| compound | space group | case | method | energy difference ΔE with respect to the Pmm2 arrangement having 54% dissimilar-atom pairs [meV per atom] |
|---|---|---|---|---|
| orthorhombic Mg3Zn5Te8 | No. 25 | ordered, space group Pmm2, 25% unlike pairs | PBEsol | -4.781 |